Calculated properties

Compound & Symmetry & Method & Electron effective mass [m₀] \\
\hline
Al3 Ga1 Se6 & Cm & DFT-PBEsol & 0.38 \\